Within SCAN+rVV10, Se substituting for P (next to 4 In) in In2AlN2P (Pm) (1 in 4) is found to have a density of states within about 0.4 eV of the Fermi level of 0.140 states/eV per atom.

The (311) surface plane of manganese germanide Mn$_3$Ge (#221) (t$_{film}$ = 5.4 Å) was studied in optPBE-vdW (remark: doubtful), where its density of states within about 0.2 eV of the Fermi level equals 1.052 states/eV per atom, its spin polarisation near the Fermi level equals 10.46 % and its largest spin moment on one atom equals 3.156 μB.